Within r2SCAN on HSE06 geometries, an interstitial zirconium atom in Si-I (charge +2, spin 1, about C3v symmetry, nucleus: Si with 4 Si at 2.33 to 2.36 Å, 4.85 Å from the atom with the most spin, mean of 3 alike) is found to have a net spin within the atom's Voronoi cell of 0.013 electrons.